* amorphous Zr52Al24Si19Hf5 oxynitride with 36% N: r2SCAN+rVV10 (remark: a learned potential made the glass) harmonic cV at 500 K 0.597 J/g·K, harmonic cV at 600 K 0.624 J/g·K
* a-Ta₀.₄₅Te₀.₅₅O₂.₂₃: r2SCAN+rVV10 (remark: a learned potential made the glass) harmonic cV at 500 K 0.382 J/g·K, harmonic cV at 600 K 0.395 J/g·K
* amorphous B42Si40Al11Zn7 oxide: r2SCAN+rVV10 (remark: a learned potential made the glass) harmonic cV at 500 K 1.01 J/g·K, harmonic cV at 600 K 1.08 J/g·K
* Co₀.₈₁Hf₀.₁Zr₀.₀₉ metallic glass: DFT-r2SCAN (remark: a learned potential made the glass) harmonic cV at 100 K 0.203 J/g·K, harmonic cV at 150 K 0.262 J/g·K, harmonic cV at 200 K 0.291 J/g·K, harmonic cV at 250 K 0.306 J/g·K, harmonic cV at room temperature 0.315 J/g·K, harmonic cV at 400 K 0.324 J/g·K
* amorphous Hf79La21 oxynitride with 7% N: r2SCAN+rVV10 (remark: a learned potential made the glass) harmonic cV at 100 K 0.124 J/g·K, harmonic cV at 150 K 0.179 J/g·K, harmonic cV at 200 K 0.222 J/g·K, harmonic cV at 250 K 0.253 J/g·K, harmonic cV at room temperature 0.275 J/g·K, harmonic cV at 400 K 0.304 J/g·K
* a-In₀.₆₁Zn₀.₃₉Ox: r2SCAN+rVV10 (remark: a learned potential made the glass) harmonic cV at 100 K 0.185 J/g·K, harmonic cV at 150 K 0.265 J/g·K, harmonic cV at 200 K 0.325 J/g·K, harmonic cV at 250 K 0.367 J/g·K, harmonic cV at room temperature 0.397 J/g·K, harmonic cV at 400 K 0.433 J/g·K
* Ga₀.₇₅Fe₀.₁₈₈Co₀.₀₆₂ metallic glass: DFT-r2SCAN (remark: a learned potential made the glass) harmonic cV at 100 K 0.249 J/g·K, harmonic cV at 150 K 0.304 J/g·K, harmonic cV at 200 K 0.331 J/g·K, harmonic cV at 250 K 0.346 J/g·K, harmonic cV at room temperature 0.354 J/g·K, harmonic cV at 400 K 0.363 J/g·K
* a-Hf₀.₅₇Al₀.₃₆Zr₀.₀₇O₁.₈₂: r2SCAN+rVV10 (remark: a learned potential made the glass) harmonic cV at 500 K 0.418 J/g·K, harmonic cV at 600 K 0.435 J/g·K
* Mo₀.₅₂W₀.₃₃B₀.₁₅ metallic glass: DFT-r2SCAN (remark: a learned potential made the glass) harmonic cV at 500 K 0.212 J/g·K, harmonic cV at 600 K 0.214 J/g·K
* amorphous As30Te56Se14: r2SCAN+rVV10 (remark: a learned potential made the glass) harmonic cV at 500 K 0.235 J/g·K, harmonic cV at 600 K 0.236 J/g·K
* a-Ge₀.₃₈Sb₀.₂₅Se₀.₃₇: r2SCAN+rVV10 (remark: a learned potential made the glass) harmonic cV at 500 K 0.281 J/g·K, harmonic cV at 600 K 0.283 J/g·K
* a-Pb₀.₅Bi₀.₃Ba₀.₂O₁.₁₅: r2SCAN+rVV10 (remark: a learned potential made the glass) harmonic cV at 100 K 0.137 J/g·K, harmonic cV at 150 K 0.172 J/g·K, harmonic cV at 200 K 0.195 J/g·K, harmonic cV at 250 K 0.211 J/g·K, harmonic cV at room temperature 0.221 J/g·K, harmonic cV at 400 K 0.233 J/g·K
* a-Ge₀.₂₄Te₀.₁₁Se₀.₆₅: r2SCAN+rVV10 (remark: a learned potential made the glass) harmonic cV at 100 K 0.208 J/g·K, harmonic cV at 150 K 0.248 J/g·K, harmonic cV at 200 K 0.268 J/g·K, harmonic cV at 250 K 0.279 J/g·K, harmonic cV at room temperature 0.285 J/g·K, harmonic cV at 400 K 0.292 J/g·K
* a-Ta₀.₅₄Si₀.₃Al₀.₀₈La₀.₀₈O₂.₁₉: r2SCAN+rVV10 (remark: a learned potential made the glass) harmonic cV at 100 K 0.152 J/g·K, harmonic cV at 150 K 0.223 J/g·K, harmonic cV at 200 K 0.280 J/g·K, harmonic cV at 250 K 0.324 J/g·K, harmonic cV at room temperature 0.359 J/g·K, harmonic cV at 400 K 0.408 J/g·K
* a-In₀.₇₁Sn₀.₁₈Al₀.₁₁O₁.₅₉: r2SCAN+rVV10 (remark: a learned potential made the glass) harmonic cV at 100 K 0.166 J/g·K, harmonic cV at 150 K 0.244 J/g·K, harmonic cV at 200 K 0.304 J/g·K, harmonic cV at 250 K 0.348 J/g·K, harmonic cV at room temperature 0.380 J/g·K, harmonic cV at 400 K 0.421 J/g·K
* a-Ge₀.₂₆Te₀.₄₉S₀.₂₅: r2SCAN+rVV10 (remark: a learned potential made the glass) harmonic cV at 100 K 0.193 J/g·K, harmonic cV at 150 K 0.227 J/g·K, harmonic cV at 200 K 0.245 J/g·K, harmonic cV at 250 K 0.256 J/g·K, harmonic cV at room temperature 0.262 J/g·K, harmonic cV at 400 K 0.269 J/g·K
* amorphous Zr58Ta30Nb12 oxide: r2SCAN+rVV10 (remark: a learned potential made the glass) harmonic cV at 100 K 0.156 J/g·K, harmonic cV at 150 K 0.240 J/g·K, harmonic cV at 200 K 0.305 J/g·K, harmonic cV at 250 K 0.354 J/g·K, harmonic cV at room temperature 0.389 J/g·K, harmonic cV at 400 K 0.435 J/g·K
* a-Ta₀.₇₂Ga₀.₁₇Hf₀.₁₁O₂.₂₇: r2SCAN+rVV10 (remark: a learned potential made the glass) harmonic cV at 100 K 0.133 J/g·K, harmonic cV at 150 K 0.194 J/g·K, harmonic cV at 200 K 0.241 J/g·K, harmonic cV at 250 K 0.277 J/g·K, harmonic cV at room temperature 0.304 J/g·K, harmonic cV at 400 K 0.340 J/g·K
* a-Ga₀.₂₈Ge₀.₂₈Se₀.₄₄: r2SCAN+rVV10 (remark: a learned potential made the glass) harmonic cV at 500 K 0.328 J/g·K, harmonic cV at 600 K 0.330 J/g·K
* amorphous Hf$_{13.1}$Ta$_{11.5}$La$_{8.2}$O$_{67.2}$: r2SCAN+rVV10 (remark: a learned potential made the glass) harmonic cV at 500 K 0.337 J/g·K, harmonic cV at 600 K 0.348 J/g·K
* a-Hf₀.₃₃Al₀.₂₉La₀.₂₅Zr₀.₁₃O₁.₇₃: r2SCAN+rVV10 (remark: a learned potential made the glass) harmonic cV at 100 K 0.151 J/g·K, harmonic cV at 150 K 0.226 J/g·K, harmonic cV at 200 K 0.285 J/g·K, harmonic cV at 250 K 0.329 J/g·K, harmonic cV at room temperature 0.362 J/g·K, harmonic cV at 400 K 0.405 J/g·K
* a-Zn₀.₅₁Sn₀.₄₉Ox: r2SCAN+rVV10 (remark: a learned potential made the glass) harmonic cV at 100 K 0.186 J/g·K, harmonic cV at 150 K 0.271 J/g·K, harmonic cV at 200 K 0.336 J/g·K, harmonic cV at 250 K 0.383 J/g·K, harmonic cV at room temperature 0.418 J/g·K, harmonic cV at 400 K 0.462 J/g·K
* a-Sr₀.₅Zr₀.₅O₁.₅: r2SCAN+rVV10 (remark: a learned potential made the glass) harmonic cV at 100 K 0.206 J/g·K, harmonic cV at 150 K 0.299 J/g·K, harmonic cV at 200 K 0.365 J/g·K, harmonic cV at 250 K 0.412 J/g·K, harmonic cV at room temperature 0.444 J/g·K, harmonic cV at 400 K 0.483 J/g·K
* a-Ge₀.₄As₀.₂₅S₀.₃₅: r2SCAN+rVV10 (remark: a learned potential made the glass) harmonic cV at 500 K 0.410 J/g·K, harmonic cV at 600 K 0.414 J/g·K